Simulation summary

Q: What does HSE06 hybrid DFT give for In2MnZnF6 (indium manganese zinc fluoride) (Fm-3m) (+2% biaxial strain in the (110) plane)?
A: The calculated energy band gap is 3.75 eV.